Ni2Pt2SiGe3 in #6, Ge_Ni× center (next to 4 Ge, 4 Pt and 2 Si), 32-atom simulation cell, with respect to the elemental phases / SevenNet-l3i5 (machine-learned potential) / E_form: 1.62 eV
face-centered cubic platinum / EAM (force field) / incompressibility: 281 GPa [experiment: bulk modulus = 278.3 GPa (298 K, isothermal)]
TiZr2HfO8 in #82, Ti_i× center, 24-atom simulation cell, with respect to the elemental phases / SevenNet-l3i5 (machine-learned potential) / E_form: 1.32 eV
Ge3Si3N8 in #166, Ge_Si× center (6-fold site), cell size N_atoms = 28 / PBEsol / average outward relaxation of the first-neighbor shell around the defect: 0.063 Å / greatest distance moved by any host atom: 0.067 Å
hexagonal potassium antimonide, (0001) facet, 10.7-Å-thick slab / PBEsol / specific surface energy: 0.20 J/m2
ZnCdMg6O8 in #10, H_i× center, 32-atom simulation cell, with respect to the elemental phases / r2SCAN / E_form: 2.57 eV
HfSn2S4Se2 in Cm, sheet, 2 layers / PBE+D3(BJ) / cleavage energy Ecl: 0.35 J/m2
alumina, (100) slab, t ≈ 12 Å, outermost Al atoms replaced with Ga / PBE / conduction band minimum below the vacuum level: 3.64 eV
Sr2ZrTiO6 in I4/m, neutral Ti-on-Sr antisite, 30-atom cell, from the pure elements / MACE-MPA-0 (machine-learned potential) / E_form: 2.21 eV
InAgTe2 in P-421m, (100) surface, 7.3 Å film / PBE / specific surface energy: 0.00 J/m2
Ti4C3N in #166, N_C× center (site 2 of 2), cell size N_atoms = 32 / PBEsol / near-Fermi-level density of states (DOS, window half-width ≈ 0.4 eV): 0.255 states/eV per atom
Ge7Si in R3, In substituting for Si, 1 in 4 / PBEsol (remark: doubtful: the average over energy may be far from the value at the Fermi level itself, and can even change the other way) / near-Fermi-level density of states (DOS, window half-width ≈ 0.4 eV): 0.192 states/eV per atom